Computed values

HSE06 with spin-orbit coupling gives KCdWTe$_2$Cl$_3$ (P3) a HSE06 band-gap energy (SOC included) of 1.13 eV, a HSE06 spin splitting at the valence band maximum of 618 meV, a spin splitting at the bottom of the conduction band with the HSE06 hybrid functional of 32 meV, a valley splitting at the valence band maximum (HSE06) of 618 meV and an E$_g$^dir − E$_g$ (HSE06+SOC) of 0.00 eV.